DFT results

Formula & Space group & System & Functional & Strain energy [meV per atom] & σ$_{uniaxial}$ (tensile > 0) [GPa] \\
\hline
Rb4SnO4 & P-1 & +2% uniaxial strain along [100] & WC & 1.054 & 0.754 \\